HSE06 on r²SCAN geometries gives an O atom (bonded to 1 In and 2 Ga; 2.87 Å from the defect) at interstitial H (charge +1; as a hydroxyl; nearest metals In at 2.6 Å, In at 2.8 Å, In at 2.8 Å, In at 3.0 Å and Ga at 3.1 Å) in amorphous In-Ga-Zn oxide (In:Ga:Zn = 2:1:1) (remark: such values missed their lab check; a learned potential made the glass) a nuclear quadrupole coupling constant C_Q of ¹⁷O of 6.63 MHz. rev-vdW-DF2 gives the transition state for diffusion of C into the Si-terminated C54-TiSi2(111) surface (axes a < b < c, 1.5 C atoms/nm², between its most stable site on the surface and that up to 2.15 Å deep) (remark: the clean surface is partly reconstructed) a wavenumber ν̃ of the lower of two localised C modes across the path in a static lattice of 343 1/cm and a C vib. freq. (fixed host, higher of 2 modes ⊥ to path) of 741 1/cm. r²SCAN+rVV10 predicts that SiH(NMe2)3 adsorbed on bare cubic TaN(100), distorted (non-dissociative adsorption, θ = 0.65 nm⁻²) (remark: this method missed its lab check; the thin slab distorts; the surface is metastable, as it has a lower form) has a binding energy to the surface (negative if bound) of -2.48 eV. r²SCAN+rVV10//rev-vdW-DF2 predicts that PH3 adsorbed on the Ni/Si termination of NiSi(111) (remark: the same calculation in rev-vdW-DF2 missed its lab check) has a ΔE_ads (negative for stable adsorption) of -0.96 eV. rev-vdW-DF2 gives AlCl2 adsorbed on Al-terminated γ-TiAl(110) a closest Al(ads)–Ti(surf) contact of 2.58 Å, a shortest bond between an Al atom of the adsorbate and an Al atom of the surface of 2.83 Å, a closest Cl(ads)–Al(surf) contact of 2.66 Å and a longest Al-Cl bond length in the adsorbate of 2.24 Å. CCSD(T)//ωB97X-D3(BJ) predicts that the gas-phase dissociative electron attachment e⁻ + La(vinyl)Cl2 → La(vinyl)Cl + Cl⁻ (remark: not checked against measurements) has a thermodynamic threshold energy at 0 K of 1.78 eV. DFT-r2SCAN gives a substitutional Tc impurity at the In site in bixbyite In2O3 in Ia-3, no. 206 (lowest-energy structure taken separately for each charge) (remark: the supercell may bias an open shell's anisotropy; not checked against measurements) a strain derivative of the defect formation energy, dE_f/dε, for biaxial tension in the (001) plane, q = +1, E_F at the VBM of 48 meV/%, a rate of change of the formation energy with uniaxial-stress tensile strain along [110], q = +1, Fermi energy at the valence band edge, lowest value over orientations of 12 meV/% and a formation energy change per unit tensile strain under [110] uniaxial stress, highest value over orientations, q = +1, E_F at the valence band maximum of 21 meV/%. ωB97M-V/C-PCM//B3LYP-D4 gives H3O⁺-assisted hydrolysis of Si(OH)3–CH3 (a cluster mimicking low-k organosilica) at the Si–C bond in water (dissociative route in 1 M etchant with 3 extra explicit solvent waters) (remark: this method missed its lab check; probably too high, as the hydronium must stay beside the bond) a ΔG_RC relative to isolated reactants (T = 25 °C) of 20.9 kJ mol⁻¹, a Gibbs energy of the first transition state relative to the separated reactants (Si-C breaks and H transfer, 25 °C) of 173.4 kJ/mol, a free-energy change at 25 °C from the separated reactants to the intermediate with the bond broken and the site left vacant of 125.0 kJ mol⁻¹ and a relative free energy of the product complex (PC) at 25 °C, with the sum of the isolated reactants set to zero of -42.7 kJ mol⁻¹. DFT-HSE06 gives interstitial Ti in α-Si3N4 in P31c, no. 159 (remark: a lower state may be missing; this method missed its lab check on levels) a ZPL energy for hole capture by the +1 charge state of 3.70 eV, a Franck–Condon shift for hole capture at charge +1 of 0.62 eV, an average phonon energy for hole capture in charge state +1 of 87 meV, a lower limit of the Huang-Rhys parameter for hole capture at q = +1 of 7.2, a classical barrier for nonradiative hole capture in charge state +1 of 3.82 eV and a PL band maximum ħω_max for radiative capture of a VBM hole in charge state +1 of 3.08 eV. rev-vdW-DF2//r²SCAN+rVV10 gives the reaction O-H* + Ru(EtCp)2 → O-Ru(EtCp)* + EtCpH (Ru(EtCp)2 = bis(ethylcyclopentadienyl)ruthenium) at a full inhibitor layer of butylphosphonic acid (bound by BuPO3H2 + OH* → PC4H10O3* + H2O; 5.4 per nm²) on amorphous Al2O3 with 7.2 OH per 100 Å² of surface (lateral cell area: 1.11 nm²) (remark: not checked against measurements; from a constrained structure, not a true saddle; one patch of a glass that a learned potential made; the reference layer relaxed to a lower form; the slab has a lower form) a TS energy relative to separated reactants of 12.08 eV, an E_a from the adsorbed state of 12.75 eV and a transition-state energy difference between the inhibited and uninhibited surfaces (inhibited − uninhibited, each at its best site) of 11.14 eV. DFT-PBEsol predicts that interstitial H at the coincidence interface of RuAl(110) with Ti-terminated TiN(111) (one solute atom per 1.64 nm², matched at 13:21 surface cells, rotated by 11.3°, TiN strained by 1.7% and -1.2%) (remark: the same calculation in r2SCAN missed its lab check; an idealized interface, with no sites tried inside the TiN; the conductor would break within itself first) has a free-surface minus interface segregation energy per solute atom (Rice-Wang, negative = embrittling), with the solute on the RuAl fracture surface of -0.45 eV. LAK on r²SCAN geometries predicts that an O atom (bonded to 2 In and 1 Ga at 1.88 to 2.22 Å) in amorphous InGaZnO4 with a low mass density of 5.53 g cm⁻³ (pristine structure from quench run 2) (remark: such values missed their lab check; a learned potential made the glass) has a nuclear quadrupole coupling constant C_Q of ¹⁷O of -3.55 MHz. r²SCAN on r²SCAN+rVV10 geometries gives the adsorbed product of the step O-H* + SiMe3(NC4H8) → O-SiMe2(NC4H8)* + CH4 on a-SiO2 functionalized with OH at 4.1 groups/nm² (surface coverage 0.69 nm⁻²) (remark: one small patch, and a learned potential made the glass; the surface is metastable, as it has a lower form; the product may have lower forms) an E_vac(with adsorbate) − E_vac(without adsorbate) of -0.37 eV. r²SCAN+rVV10 gives the AbC/AcB structure of antiparallel (AP) bilayer HfSe2 (in-plane lattice strained +4% along both axes, site letters run upward, cations lowercase and anions uppercase) (remark: not checked against measurements) a vacuum-aligned VBM at Γ (upper-side vacuum) of -6.215 eV, a fraction of the VBM probability density in layer 1 from the bottom of 65 %, a fraction of the VBM probability density in layer 2 from the bottom of 35 %, a conduction band edge at M with respect to the vacuum level above the slab of -4.873 eV, a layer-projected weight of the conduction band minimum (CBM) on layer 1 from the bottom of 28 % and a layer-projected weight of the conduction band minimum (CBM) on layer 2 from the bottom of 72 %. rev-vdW-DF2 gives RuF adsorbed on Ru(0001) with a precoverage of 7.9 SiF nm⁻² (simulation cell of 1.02 nm² in the surface plane) (remark: this method missed its lab check on clean surfaces; the layer rearranges into a lower form than its reference; the search may have missed a lower arrangement of the layer) a formation energy E_f with respect to solid ruthenium and gaseous HF and H2 of 0.65 eV and an E_ads − E_ads(clean surface), positive if weaker of 0.40 eV. harmonic transition-state theory on optB88-vdW//rev-vdW-DF2 gives the reaction Mo(CH2CHCH2)Cp(CO)2* → Mo(CH2CHCH2)(CO)2* + (Cp)* on Mo(321) (remark: the same calculation in rev-vdW-DF2 missed its lab check on barriers; the barrier may be far too high, as the path may not begin at the reactant's lowest pose) a log10(k_f/s⁻¹) at 200 °C of 5.2, a log10(k_f/s⁻¹) at 300 °C of 6.8, a log10(k_f/s⁻¹) at 400 °C of 8.0, a log₁₀(k_−1/s⁻¹), reverse step, per site with θ = 1 for each reacting adsorbate, T = 300 °C of -7.5 and a log₁₀ of the surface reaction probability per collision from the gas phase at 300 °C of 0.0.